PdRu2Si3 in P4mm
functional: DFT (PBEsol)
remark: doubtful: it includes the strain energy of another functional's geometry
ΔEf: -0.5 eV/atom

PdRuCo4Pt2 in P2/m
functional: DFT (PBEsol)
calculated bandgap: 0.0 eV

Mg2TiSiO6 in R3
functional: rigid-ion Morse (force field)
shear modulus (VRH average): 79.07 GPa
E_Hill: 206.5 GPa
elastic stiffness coefficient c11: 347.4 GPa
elastic stiffness coefficient c12: 148.1 GPa
elastic stiffness coefficient c13: 80.38 GPa
elastic stiffness coefficient c33: 299.0 GPa

MgO in Pm-3n
functional: PBE0
calculated direct band gap: 5.197 eV
measured: MgO (NaCl type, Fm-3m): band gap 8.0 eV

PbSrSn2O6 in P-6m2
functional: hybrid DFT (HSE06)
calculated bandgap: 4.0 eV

Cu2AgIn in F-43m
functional: DFT (r2SCAN)
DOS within ~0.2 eV of EF: 0.256 states/eV per atom
mean Fermi speed: 13.43 10⁵ m/s

NaAuTe in P63/mmc
functional: PBEsol+D3(BJ)
calculated bandgap: 0.0 eV

Ta2GeTe in Imm2, under biaxial strain of -3% in the (010) plane
functional: DFT (PBEsol)
a-axis lattice constant: 3.420 Å
b: 3.730 Å
unit-cell edge length c: 11.56 Å
density ρ: 12.66 g cm⁻³
average nearest-neighbor distance: 2.647 Å
shortest Ge nearest-neighbour distance: 2.612 Å

Ru2Co4NiPt in P2/m, under biaxial strain of -1.5% in the (010) plane
functional: DFT (PBE)
longest center-to-vertex distance in the Pt coordination polyhedron: 2.680 Å
out-of-plane strain normal to (010): 1.122 %

ZrMoN2 in P-3m1, under 5 GPa pressure
functional: DFT (PBEsol)
remark: doubtful
DOS within ~0.2 eV of EF: 0.314 states/eV per atom

CdGeN2 in P3m1, +3% biaxial strain in the (0001) plane
functional: DFT (PBE)
remark: doubtful
shortest Ge nearest-neighbour distance: 1.797 Å
longest center-to-vertex distance in the Ge coordination polyhedron: 1.797 Å

Be12Pt in I4/mmm, +0.75% uniaxial strain along [001]
functional: AM05
calculated bandgap: 0.0 eV

WMo3S3Te5 in Pm
functional: vdW-DF
atomic volume: 26 Å3/atom

SrHfSi3O9 in P-6c2, on the lattice of BaHfSi3O9
functional: DFT (r2SCAN)
average nearest-neighbor distance: 1.738 Å
mean bond length between the Sr site and its 6 nearest neighbours: 2.731 Å

Sr2ZrTiO6 in Fm-3m, -1% uniaxial strain along [001]
functional: rigid-ion Morse (force field)
total energy per atom referenced to zero strain: 0.971 meV/atom
tension-positive uniaxial stress: -2.406 GPa

CdZnAsI in R3m, -3% biaxial strain in the (0001) plane
functional: DFT (LDA)
lowest zone-center optical phonon frequency (negative if imaginary): 29.83 cm⁻¹

TiSiC2 in P3m1, under biaxial strain of +2% in the (0001) plane
functional: DFT (r2SCAN)
calculated bandgap: 1.3 eV

SnGeBi2Te5 in Cm, under uniaxial strain of +3.6% in the [100] direction
functional: PET-MAD-S 1.6 (machine-learned potential)
total energy per atom referenced to zero strain: 4.847 meV/atom
tension-positive uniaxial stress: 0.902 GPa

LuAuPF in R3m
functional: DFT (PBE)
atomic volume: 17 Å3/atom

KLiBi2O6 in R32, under 3 GPa pressure
functional: DFT (PBEsol)
a-axis lattice constant: 5.694 Å
unit-cell edge length c: 14.12 Å
density ρ: 7.038 g cm⁻³
average nearest-neighbor distance: 2.132 Å
shortest K nearest-neighbour distance: 2.446 Å
longest center-to-vertex distance in the K coordination polyhedron: 2.446 Å

LaLuAl2O6 in R32
functional: SevenNet-l3i5 (machine-learned potential)
ΔEf: -3.3 eV/atom

WO3 in Pm-3m, +0.5% biaxial strain in the (001) plane
functional: HSE06@PBE
calculated direct band gap: 3.210 eV
measured: unstrained WO3 (P21/c): smallest direct gap 3.5 eV (direct optical gap, photoelectrochemical)

KNa2Co2O4 in Fdd2
functional: PBE+U
a-axis lattice constant: 5.402 Å
b: 11.04 Å
unit-cell edge length c: 17.11 Å

Ge2SbGaSe5 in P3m1
functional: PET-OMat-S (machine-learned potential)
remark: doubtful: it includes the strain energy of another functional's geometry
ΔEf: -0.3 eV/atom

InGa2Al3N6 in P3m1, under uniaxial strain of -2% in the [0001] direction
functional: DFT (PBEsol)
⟨ε⊥⟩: 0.480 %

Li2RbBiI6 in Fm-3m
functional: DFT (PBEsol)
remark: doubtful
mh* (harmonic average over directions): 1.378 m_0

Zr3Al in Pm-3m
functional: MACE-MPA-0 (machine-learned potential)
speed of sound (longitudinal, polycrystalline): 5.472 km/s
polycrystalline transverse sound velocity: 2.856 km/s
elastic-constant Debye temperature TD: 344.9 K

TaNb3S8 in P2/m, +1.5% biaxial strain in the (001) plane
functional: MACE-MPA-0 (machine-learned potential)
remark: doubtful: it relaxed to a cell whose proportions differ from the given one's by over 8%
total energy per atom referenced to zero strain: 3.191 meV/atom
mean in-plane stress (negative in compression): 1.634 GPa

MgMnOSe in Pm, under biaxial strain of +2% in the (010) plane
functional: DFT (PBE)
a-axis lattice constant: 6.396 Å
b: 3.283 Å
unit-cell edge length c: 6.599 Å
density ρ: 4.569 g cm⁻³
average nearest-neighbor distance: 2.285 Å
shortest Mg nearest-neighbour distance: 2.167 Å

HfZr3O8 in I-42m, under 6 GPa pressure
functional: HSE06@PBE
calculated bandgap: 6.2 eV

PtPdSi2 in P21/m, -1% biaxial strain in the (010) plane
functional: rev-vdW-DF2
DOS within ~0.2 eV of EF: 0.220 states/eV per atom

Hf6NiSb2 in P-62m, under biaxial strain of -0.5% in the (0001) plane
functional: DFT (PBEsol)
DOS within ~0.2 eV of EF: 0.607 states/eV per atom
total energy per atom referenced to zero strain: 0.744 meV/atom
mean in-plane stress (negative in compression): -1.219 GPa